Simulation summary

Hf1 N2 Ta1 [P4/mmm]
functional: r2SCAN
shear elastic modulus: 152 GPa
E-modulus: 392 GPa

Bi30 Ge1 In32 Te1 [P4mm]
functional: r2SCAN+rVV10
shear elastic modulus: 17 GPa
E-modulus: 45 GPa

Cs1 F10 O2 Rb1 Te2 [P1]
functional: r2SCAN
shear elastic modulus: 7 GPa
E-modulus: 18 GPa

Ca2 Li1 Si3 [P6/mmm]
functional: PBEsol
shear elastic modulus: 40 GPa
E-modulus: 96 GPa

Au2 Cu1 Hf2 [I4/mmm]
functional: r2SCAN
shear elastic modulus: 59 GPa
E-modulus: 156 GPa

O1 V3 [C2/m]
functional: r2SCAN
shear elastic modulus: 114 GPa
E-modulus: 280 GPa

CaVO(PO4) [C2/c]
functional: r2SCAN+U
shear elastic modulus: 55 GPa
E-modulus: 144 GPa

As4 Sc5 Te1 [Immm]
functional: r2SCAN
shear elastic modulus: 59 GPa
E-modulus: 143 GPa

Ag4 Ir4 O13 [F4̄3m]
functional: r2SCAN
shear elastic modulus: 78 GPa
E-modulus: 200 GPa

Mo1 S2 Se2 W1 [Pmma]
functional: r2SCAN+rVV10
shear elastic modulus: 38 GPa
E-modulus: 92 GPa

Mn2 Nb1 Si2 Ti1 [Pmn2₁]
functional: r2SCAN
shear elastic modulus: 98 GPa
E-modulus: 240 GPa

Ce1 Gd3 O6 [Ia3̄]
functional: r2SCAN
shear elastic modulus: 55 GPa
E-modulus: 145 GPa

tetragonal Zn₃P₂
functional: r2SCAN
shear elastic modulus: 39 GPa
E-modulus: 100 GPa
measured: Young's modulus = 98 GPa (polycrystal, ultrasonic wave velocities)

Cs10 Si4 Te3 [R3m]
functional: r2SCAN+rVV10
shear elastic modulus: 5 GPa
E-modulus: 13 GPa

Te4 Ti5 [I4/m]
functional: r2SCAN
shear elastic modulus: 28 GPa
E-modulus: 69 GPa

As2 Ga1 O6 [P6₃]
functional: r2SCAN
shear elastic modulus: 40 GPa
E-modulus: 96 GPa